We ran r2SCAN+rVV10 on the (110) surface of W₃MoCr₂ (P4/mmm) (film thickness 6.5 Å) and found that its surface energy per unit area is 3.77 J m-2.
When the (112̄0) surface of Rh₂Co₅Ni (R3m) (film thickness 5.1 Å) is calculated with DFT-PBEsol, the vacuum work function is 4.56 eV.
When a neutral Cuᵢ center in Ta₄CuTe₄Se₄ (I4̄m2) (26-atom simulation cell) is calculated with DFT-PBEsol, the density of states N(E) averaged over approximately E_F ± 0.4 eV is 0.503 states/eV per atom.
We ran DFT-PBEsol on C substituting for F (2-fold site) in CaAg5F8 (I-4) (1 in 16) and found that its mean nearest-neighbor distance d_NN of the dopant site is 1.967 Å and its ΔV/V (per-atom volumes) is -1.154 %.